Calculations on a pair made of substitutional Au and F in an interstitial position in diamond cubic Si (charge +1, spin 1/2, about Cs symmetry, nucleus: Si with 4 Si at 2.34 to 2.37 Å, 5.6 Å from the atom with the most spin) with r2SCAN on HSE06 geometries yield a net spin on the atom (in its Voronoi cell) of 0.009 electrons.